Simulation summary

gas-phase reaction Zr(NMe2)3(OPh) → Zr(NMe2)3 + OPh | a collision-limit estimate on CCSD(T)//PBE0-D3(BJ) (remark: not checked against measurements) | log10 of an upper bound on the high-pressure rate constant in s⁻¹ at 200 °C: -28.5 | log10 of an upper bound on the high-pressure rate constant in s⁻¹ at 300 °C: -20.2 | log10 of an upper bound on the high-pressure rate constant in s⁻¹ at 400 °C: -14.3
isolated slab with 10 metal-atom layers built from bulk ferroelectric Pca21 ZrO2 in the (111) orientation, polar axis c, with 1 × (F⁻ added on the positive face and O replaced by F on the negative face) per 46 Å² cell | r2SCAN+rVV10 (remark: not checked against measurements) | interlayer relaxation between cation layers 7 and 8 relative to the bulk (numbered from the positive polar surface): 0.0 % | interlayer relaxation between cation layers 8 and 9 relative to the bulk (numbered from the positive polar surface): 0.2 % | interlayer relaxation between cation layers 9 and 10 relative to the bulk (numbered from the positive polar surface): -0.4 %
the gas-phase reaction SiMe3(NHiPr) → SiMe3(NH2) + propene | CCSD(T)//PBE0-D3(BJ) (remark: not checked against measurements) | enthalpy of activation at 298 K (one step): 288.8 kJ mol⁻¹
(Zn, Ti)-codoped w-Al0.75Sc0.25N with Zn on 8.33% and Ti on 8.33% of cation sites, stress-free, one quasi-random Al28Sc12Ti4Zn4N48 cell | LDA | ε11^S (static, ⊥ c): 10.47 | static dielectric constant parallel to c at constant strain, ε∥^S: 15.05
gaseous TaFCl⁺, triplet, cation of: chlorofluorotantalum | r2SCAN-D4//ωB97X-D3(BJ) (remark: the singlet is spin-contaminated, so the true gap is probably about twice this) | S–T gap E_singlet − E_triplet (without ZPVE): 0.17 eV
OH-covered wurtzite CoO(0001) (5.7 bridging OH/nm²) as a model for the native oxide on Co, bis(ethylcyclopentadienyl)ruthenium adsorbed on a full inhibitor layer of aniline (bound by aniline + OH* → C6H6N* + H2O; 3.6 per nm²), 1.40 nm² cell, gas at 10 Pa | transition-state theory on rev-vdW-DF2//r2SCAN+rVV10 (remark: not checked against measurements; this method nearly closes the oxide's gap; with estimated vibrations) | log10 of the equilibrium fractional coverage by the intact molecule at 250 °C, ignoring reactions: -9.3
Ir(CH2CHCH2)(CO)3* dissociation into Ir(CO)3* and CH2CHCH2* on the Al/Ir-terminated IrAl(110) surface | optB88-vdW//rev-vdW-DF2 (remark: the same calculation in rev-vdW-DF2 missed its lab check) | transition-state energy relative to the adsorbed reactant: 0.36 eV | saddle-point energy with respect to the gaseous reactant: -3.14 eV
AlN(10-10) surface with every top-layer Al capped by one NH2 and every top-layer N capped by one H, reaction N-H* + N-AlMe2* → (N)2AlMe* + CH4 (later ligand exchange; following N-H* + AlMe3 → N-AlMe2* + CH4; the grafted Al is bonded to one N and one NH2 of the surface), 0.93 nm² cell | rev-vdW-DF2//r2SCAN+rVV10 (remark: not checked against measurements) | reaction energy to the separated products: 0.53 eV | reaction energy to separated products at the most favourable site found: 0.16 eV | pre-desorption reaction energy (to adsorbed products): 0.43 eV | E_des of the gaseous product: 0.11 eV
loss of Cl⁺ from gas-phase HfCl4(AsH3)⁺ leaving neutral HfCl3(AsH3) | ωB97M-V//ωB97X-D3(BJ) (remark: not checked against measurements) | D(0 K): 8.55 eV
Ti(N(CH3)2)Cp adsorbed on Si-terminated TiSi(210) (axes b < c < a) | r2SCAN+rVV10//rev-vdW-DF2 (remark: the same calculation in rev-vdW-DF2 missed its lab check) | formation energy relative to Ti(s), CH4(g), NH3(g) and H2(g): 5.26 eV
heavily tantalum-doped ZnO (P63mc, 2.78% of the zinc replaced, 1.2×10²¹ dopant atoms/cm³), periodic array of neutral dopants, at the undoped r2SCAN lattice, site symmetry 3m, no spin-orbit coupling | TASK on r2SCAN geometries (remark: not checked against measurements; its carriers are neither clearly free nor bound) | centroid of the Ta d resonance in the conduction band with respect to the VBM: 4.44 eV | onset of the Ta d band within the conduction band, measured from the valence band top: 4.00 eV | top of the Ta-derived d level resonant in the conduction band, referenced to Ev: 5.20 eV | fractional occupation of the Ta d level in the conduction band: 0.0 % | Ta-projected weight of the Ta d resonance in the conduction band: 50 %
C dangling bond (backed by three Si) with added NH2 near the interface of SiO2 on the polar faces of 4H-SiC, 0.9 Å into the 4H-SiC from interface 2, the C face, (000-1), of 4H-SiC against SiO2 | r2SCAN (remark: one site in one model; this method missed its lab check) | r(N-H) at charge 0: 1.011 Å | harmonic N-H bond-stretching frequency, q = 0: 3520 cm^-1 | anharmonic N-H stretch LVM frequency, charge state 0: 3355 cm^-1 | N-D stretch frequency in the harmonic approximation, charge state 0: 2572 cm^-1 | anharmonic N-D stretch wavenumber at charge state 0: 2484 cm^-1
the reaction HCOOH* → COOH* + H* on Cu(111) | rev-vdW-DF2 (remark: this method missed its lab check) | transition-state energy relative to the adsorbed reactant: 1.16 eV | saddle-point energy with respect to the gaseous reactant: 0.73 eV
w-GaN:In with In at 16.7% of cation sites, (0001) film at 0% biaxial strain, one quasi-random Ga40In8N48 cell | LDA (remark: not checked against measurements) | piezoelectrically stiffened longitudinal sound velocity along the c axis: 7.61 km/s
atomic H adsorbed on Ge(111), with one Cl on each top Ge atom, coverage 0.80 per nm², reacted: HCl (with Cl from the surface, unbound) | rev-vdW-DF2//r2SCAN+rVV10 (remark: not checked against measurements; other products may be lower) | adsorption energy of the reacted state relative to the gas-phase molecule (negative if exothermic): -1.42 eV
TiN(100) (clean surface), reaction MeSH → SMe* + H* (by S-H scission, with the H going to the surface's N; MeSH = methanethiol), 1.16 nm² cell, gas at 10 Pa | transition-state theory on r2SCAN+rVV10 (remark: this method missed its lab check on sticking probabilities; with estimated vibrations) | log10 of the attempt frequency for reaction from the adsorbed state in s⁻¹ at 250 °C: 12.5 | decadic logarithm of the rate coefficient in s⁻¹ for reaction out of the adsorbed state at 250 °C: 10.8
rutile TiO2 with 2 Al for Ti and 1 O vacancy in 8 formula units, lowest arrangement found, (101) film at 0% biaxial strain, space group Cm, the ideal rutile cell's axes, single domain at 0 K and fixed strain | r2SCAN+rVV10 with PBEsol's Born charges and ε∞ (remark: this method missed its lab check; undoped rutile TiO2 comes out much too soft) | lowest principal static k-value: 28.0 | intermediate principal static dielectric constant: 30.2 | maximum static dielectric eigenvalue ε_max: 67.8
the transition state of the gas-phase ligand exchange MoO2F2 + Zn(C2H5)2 → MoO2(C2H5)F + Zn(C2H5)F, singlet path | ωB97X-D3(BJ) | incipient Zn–F bond distance: 4.06 Å | Mayer bond order between the bond-forming Zn and F atoms: 0.00
amorphous In-Ga-O with In:Ga = 2:1, O atom (bonded to 1 In and 3 Ga; 3.98 Å from the defect) at an O vacancy (charge 0; the missing O was bonded to 2 In and 1 Ga; nearest metals In at 1.5 Å, In at 1.8 Å, Ga at 1.9 Å, Ga at 3.5 Å and In at 3.6 Å) | LAK on r2SCAN geometries (remark: such values missed their lab check; a learned potential made the glass) | ¹⁷O QCC (C_Q): 2.31 MHz
gas-phase reaction between SiHCl3 and SiH2 yielding the insertion product SiH3SiCl3 | transition-state theory with Eckart tunneling on ωB97M-V//ωB97X-D3(BJ) (remark: this method missed its lab check on rates; part of the path wasn't followed, so the barrier may be higher; overstated, as the saddle lies below the reactants; may be far slower at low pressure) | log10 of the reaction efficiency k/k_coll at 100 °C in the high-pressure limit: -1.9 | log10 of the reaction efficiency k/k_coll at 200 °C in the high-pressure limit: -2.3 | log10 of the reaction efficiency k/k_coll at 300 °C in the high-pressure limit: -2.6 | log10 of the reaction efficiency k/k_coll at 400 °C in the high-pressure limit: -2.8
isolated neutral K–Hf diatomic system, lowest electronic state found, relative to the separate atoms | scalar-relativistic Hartree-Fock (remark: not checked against measurements) | pair potential V(r) at r = 0.7 Å: 590.1 eV | pair potential V(r) at r = 0.8 Å: 362.9 eV | pair potential V(r) at r = 0.9 Å: 229.8 eV
the gas-phase reaction Al(C2H5)2(MeCp) → AlH(C2H5)(MeCp) + C2H4 | rev-vdW-DF2//PBE0-D3(BJ) (remark: the same calculation in ωB97M-V missed its lab check on main-group barriers) | activation enthalpy at 298 K (one step): 132.3 kJ mol⁻¹
vacancy-compensated Y-doped Pca2₁ Hf0.5Zr0.5O2, Y on 12.5% of cation sites and vacancies on 3.12% of O sites, (001) film at +2% biaxial strain, one quasi-random Hf14Zr14Y4O62 cell | r2SCAN+rVV10 (remark: not checked against measurements) | a lattice parameter: 5.360 Å | lattice constant b: 5.181 Å | cell length c: 5.066 Å
amorphous In-Ga-O with In:Ga = 1:5, Ga atom (bonded to 4 O at 1.83 to 1.86 Å) (the 3rd highest in coupling of 3 such), defect-free, quenched sample 2 | r2SCAN (remark: such values missed their lab check; a learned potential made the glass) | ⁷¹Ga quadrupolar coupling constant C_Q: -18.0 MHz | η (EFG): 0.86
antipolar orthorhombic (Pbca) HfO2 with Ce on 18.8% of the cation sites, stress-free, one quasi-random Hf26Ce6O64 cell | r2SCAN | smallest pseudocubic lattice constant: 5.105 Å | middle pseudocubic lattice parameter: 5.146 Å | pseudocubic long-axis length: 5.286 Å
aqueous Ge(SiH3)3-SiH3 + OH⁻ reaction (Ge–Si cleavage, SiGe cluster model), 3 further explicit waters, etchant at 1 mol/L, direct path with no adduct | LC-ωPBE-D3(BJ)/SMD//B3LYP-D4 (remark: this method missed its lab check; the change with temperature is unreliable; ωB97M-V's barriers for Ge and SiGe are far above those from measured etch rates) | decadic logarithm of the Eyring–Polanyi rate per bond in s⁻¹ at 80 °C with etchant at 1 mol dm⁻³: -10.1
a-HfO2 (6.7 OH/nm²), reaction OH* + PhPO3H2 → C6H6O3P* + H2O (PhPO3H2 = phenylphosphonic acid), 1.19 nm² cell | r2SCAN+rVV10 (remark: one patch of a glass that a learned potential made; other bonds change too) | d(Hf–O) of the new bond in the product: 2.29 Å
the gas-phase dissociation Si(O)MeF → SiOF + CH3 | ωB97M-V//ωB97X-D3(BJ) (remark: not checked against measurements) | bond dissociation energy at 0 K: 3.81 eV
gas-phase DEA reaction CHFBr2 + e⁻ → CHFBr + Br⁻ | r2SCAN-D4//ωB97X-D3(BJ) (remark: not checked against measurements) | thermodynamic energy threshold E_thr at 0 K: -0.67 eV
one Rh atom on free-standing pristine monolayer h-BN, at 2% biaxial tension | HSE06+rVV10 on r2SCAN+rVV10 geometries (remark: the same calculation in r2SCAN+rVV10 missed its lab check) | depth of the deepest binding site below the free-atom energy (positive if bound): 1.09 eV | transition-state energy for penetration relative to the free atom: 5.08 eV
the gas-phase reaction ZnMe(dmae) → ZnMe + dmae, dmae: 2-dimethylaminoethoxo | PBE0-D3(BJ) | Zn-O bond length to the leaving ligand in the reactant: 1.827 Å | Zn-N bond length to the leaving ligand in the reactant: 2.260 Å | total Wiberg-Mayer bond order to the dissociating ligand: 0.45 | Bader fragment charge of the leaving ligand before dissociation: -0.61 e | electronic bond dissociation energy without fragment relaxation: 427 kJ mol⁻¹
tetragonal Al3Nb (I4/mmm), (2 1 1)-oriented surface, outer planes as cut: Al/Al/Al/Nb at depths of 0.0/0.4/0.8/1.3 Å, axes: 3.8 × 3.8 × 8.6 Å | rev-vdW-DF2 (remark: not checked against measurements) | surface energy (at mid-range chemical potentials): 1.88 J m⁻² | surface energy (Al-poor limit): 2.04 J m⁻² | surface energy (Al-rich limit): 1.72 J m⁻²